| formula | space group | method | result |
|---|---|---|---|
| Am₂FeO₇Sb | #74 | r2SCAN+U | absolute local spin moment on Fe including SOC 4.03 μ_B; absolute local spin moment on Am including SOC 5.17 μ_B; net spin moment with SOC 11.69 μB per formula unit |
| CdPaBr6 | C2/m | r2SCAN+rVV10 | absolute local spin moment on Pa including SOC 0.89 μ_B; net spin moment with SOC 0.93 μB per formula unit |